| crystal | space group | theory | average electron effective mass [m0] |
|---|---|---|---|
| K2Sc2TeS6 | C2/m | r2SCAN+rVV10 | 3.70 |
| AlN | P4_2/mnm | r2SCAN | 0.36 |
| Sn2GeBr6 | P-3m1 | r2SCAN+rVV10 | 0.52 |
| NaAcW2O8 | I-4 | r2SCAN | 2.50 |
| InCrF4 | C2/c | r2SCAN+U | 1.90 |
| YNbRh2Sb2 | Pmn2_1 | r2SCAN | 0.87 |
| Sr2MgWN4 | Pmmn | r2SCAN | 1.10 |
| BaSrPb2Br8 | Pmmm | r2SCAN+rVV10 | 0.39 |
| CoPS | Pca2_1 | r2SCAN | 2.40 |
| CdCrO3 | P-1 | r2SCAN+U | 3.20 |
| RbGdBeTe3 | Cmcm | r2SCAN+rVV10 | 0.74 |
| Cs4SBrF | P2_1/m | r2SCAN+rVV10 | 0.48 |
| Cs(NH3)2NH2 | C222_1 | r2SCAN+rVV10 | 0.47 |
| RuHCl6 | C2/m | r2SCAN+rVV10 | 6.40 |
| K3Sm2AcSe6 | C2/m | r2SCAN+rVV10 | 0.55 |
| SrBSe3 | P21/c | r2SCAN+rVV10 | 0.74 |
| Cd2SeS | P-4m2 | r2SCAN+rVV10 | 0.13 |
| CaTiF5 | P2_1/c | r2SCAN+U | 17.00 |
| InCrSe3 | Cmc2_1 | r2SCAN+rVV10 | 10.00 |
| Tl2AuBr5 | C2/m | r2SCAN+rVV10 | 0.35 |
| Sr2SnBiAs | P2_1/m | r2SCAN+rVV10 | 0.16 |
| CsNaPtBr6 | P312 | r2SCAN+rVV10 | 5.50 |
| RbSbP2S6 | P21 | r2SCAN+rVV10 | 2.50 |
| C12H14CuF3O2 | P-1 | r2SCAN+rVV10 | 6.20 |